| Compound | Space group | Case | Theory | Result |
|---|---|---|---|---|
| (010) AsGa3Sb2 surface | Imm2, No. 44 | t_film = 12.9 Å | PET-OMAD-S (machine-learned potential) | surface energy 0.51 J/m2 |
| CGe2Si | Cm, No. 8 | - | MACE-MPA-0 (machine-learned potential) | V/N 18.0 Å³ per atom |